Calculated properties

Within v2-sregTM, CuGeBiTe [R3m] is found to have a N(E) within ~0.2 eV of EF of 0.175 states/eV per atom and an average electron speed at the Fermi level of 5.167 10⁵ m/s.
Within HSE06, LaPt4Ag [P-6m2] is found to have a N(E) within ~0.2 eV of EF of 0.398 states/eV per atom.
Within HSE06, Ti3VC2Sb2 [P3m1] is found to have a N(E) within ~0.2 eV of EF of 0.380 states/eV per atom.
Within r2SCAN+SOC, In5N3P2 [R-3m] (remark: doubtful) is found to have a N(E) within ~0.2 eV of EF of 0.216 states/eV per atom.
Mg5Y [P4/mmm] was studied in r2SCAN, where its N(E) within ~0.2 eV of EF equals 0.522 states/eV per atom, its Drude ħω_p (rms average over x, y and z) equals 4.691 eV, its intraband plasma energy for polarisation parallel to the basal plane equals 5.147 eV, its ħω_p,c equals 3.612 eV, its orientationally averaged ρλ figure of merit equals 15.52 10⁻¹⁶ Ω m² and its ρλ figure of merit for basal-plane transport equals 13.46 10⁻¹⁶ Ω m².
Rh2In2Sn [P-3m1] (+3% biaxial strain in the (0001) plane) was studied in r2SCAN, where its N(E) within ~0.2 eV of EF equals 0.458 states/eV per atom, its strain energy equals 25.09 meV atom⁻¹ and its average in-plane stress (σxx + σyy)/2 (tensile > 0) equals 6.702 GPa.
Mg3Pt3Ge [R-3m] was studied in mBEEF, where its N(E) within ~0.2 eV of EF equals 0.388 states/eV per atom.
Within PBEsol, Hf5Se [C2/m] is found to have a N(E) within ~0.2 eV of EF of 1.006 states/eV per atom.
Within PBEsol, NiAl4Pb [P4/mmm] is found to have a N(E) within ~0.2 eV of EF of 0.429 states/eV per atom, an arithmetic mean of the Voigt and Reuss shear moduli of 15.16 GPa, a Young's modulus E in the Hill approximation of 42.01 GPa, a stiffness matrix element C11 of 139.1 GPa, a stiffness matrix element C12 of 49.04 GPa and a stiffness matrix element C13 of 55.96 GPa.
TaGaP [P4/nmm] (on the lattice of TaSiP) was studied in r2SCAN, where its N(E) within ~0.2 eV of EF equals 0.334 states/eV per atom.
Ti4CN3 [I4/mmm] (on the lattice of Zr4CN3) was studied in HSE06, where its N(E) within ~0.2 eV of EF equals 0.289 states/eV per atom.
Within MS-B86bl, dicalcium cuprate [Immm] (on the lattice of Sr2CuO3) is found to have a N(E) within ~0.2 eV of EF of 0.129 states/eV per atom.
Pt3Cd2 [P-3m1] was studied in LDA, where its N(E) within ~0.2 eV of EF equals 0.575 states/eV per atom.
Within r2SCAN+rVV10, Mg4LaY [F-43m] (-3% biaxial strain in the (110) plane) is found to have a N(E) within ~0.2 eV of EF of 0.882 states/eV per atom.
Within HSE06+D3(BJ), Ti2TaS5Se [P3m1] (at 1.5 GPa) is found to have a N(E) within ~0.2 eV of EF of 0.231 states/eV per atom.
Within HISS, YNi2Cu4 [I4/mmm] (on the lattice of YNi2Zn4) is found to have a N(E) within ~0.2 eV of EF of 0.329 states/eV per atom.
WMo2 [P-1] (-3% biaxial strain in the (010) plane) was studied in HISS, where its N(E) within ~0.2 eV of EF equals 0.349 states/eV per atom, its strain energy equals 50.88 meV atom⁻¹ and its average in-plane stress (σxx + σyy)/2 (tensile > 0) equals -18.16 GPa.
Within OFR2, HfTa3C4 [Pm-3m] is found to have a N(E) within ~0.2 eV of EF of 0.283 states/eV per atom.
Sr4Ga2Al [R-3m] was studied in HSE06, where its N(E) within ~0.2 eV of EF equals 0.613 states/eV per atom.
HfWVN3 [Imm2] was studied in HSE06 (remark: doubtful: a missing or small moment may come from starting with too little spin, or none), where its N(E) within ~0.2 eV of EF equals 0.334 states/eV per atom.
Y2RuNiZn [Imm2] (+2% biaxial strain in the (001) plane) was studied in HSE06, where its N(E) within ~0.2 eV of EF equals 0.487 states/eV per atom, its strain energy equals 7.690 meV atom⁻¹ and its average in-plane stress (σxx + σyy)/2 (tensile > 0) equals 2.894 GPa.
Within PBEsol, Ta3Nb5 [P4/mmm] is found to have a N(E) within ~0.2 eV of EF of 1.479 states/eV per atom.
Within LDA (VWN), PtTe [R-3m] (+1.6% biaxial strain in the (0001) plane) is found to have a N(E) within ~0.2 eV of EF of 0.480 states/eV per atom and an average electron speed at the Fermi level of 7.795 10⁵ m/s.
Within LDA, Ba2CuNiGe6 [Amm2] is found to have a N(E) within ~0.2 eV of EF of 0.340 states/eV per atom.